* AlGa6P5As2 (space group Cm, monoclinic), neutral vacancy on the As sublattice (site 1 of 2), 42-site supercell: optPBE-vdW net spin moment of the cell 1 μB, largest spin moment on one atom 0.192 μB
* VRbOBr4 (space group C2, monoclinic), neutral H in an interstitial position, 28-site supercell: LDA+U net spin moment of the cell 1 μB, largest spin moment on one atom 1.075 μB
* In5Ga3Se5S3 (space group P3m1), N substituting for S (site 1 of 3), 1 in 9: r²SCAN+D3(BJ) (remark: doubtful) net spin moment of the cell 0.125 μB, largest spin moment on one atom 0.047 μB
* VAlSrO5 (space group C2/c, monoclinic), neutral vanadium-on-Sr antisite, 32-site supercell: LDA net spin moment of the cell 2.998 μB, largest spin moment on one atom 2.427 μB
* Zn2CdMgO4 (space group I-4, tetragonal), P-on-O substitution, on 1 of 16 sublattice sites: r²SCAN+D3(BJ)-ATM (remark: doubtful) net spin moment of the cell 0.333 μB, largest spin moment on one atom 0.121 μB
* SrTeO3 (space group P21/c), Bi substituting for Te, 1 in 8: PBEsol net spin moment of the cell 1 μB, largest spin moment on one atom 0.228 μB
* chalcopyrite MgSiP2 (space group I-42d, tetragonal), Rh-on-Mg substitution, on 1 of 16 sublattice sites: DD-r²SCANH net spin moment of the cell 1 μB, largest spin moment on one atom 0.513 μB
* rhombohedral silver fulminate (AgNCO), Sb-on-C substitution, on 1 of 6 sublattice sites: r²SCAN+D3(BJ) net spin moment of the cell 1 μB, largest spin moment on one atom 0.323 μB
* TlBiF6 (space group R-3, rhombohedral), Pb-on-Bi substitution, on 1 of 4 sublattice sites: r2SCAN net spin moment of the cell 1 μB, largest spin moment on one atom 0.321 μB
* PuSi2 (space group P6/mmm), neutral Si vacancy, 36-atom cell: PBEsol (remark: not the ground state; doubtful) net spin moment of the cell 64.33 μB
* Ga2In2As3Sb (space group Pmm2, orthorhombic), neutral Sb-on-Ga antisite (next to 2 As and 2 Sb), 32-site supercell: r2SCAN net spin moment of the cell 0.000 μB, largest spin moment on one atom 0.000 μB
* Ga8As5Sb3 (space group Pmm2), neutral As-on-Ga antisite (site 1 of 6), 32-atom cell: PBEsol (remark: doubtful) net spin moment of the cell 0.199 μB, largest spin moment on one atom 0.024 μB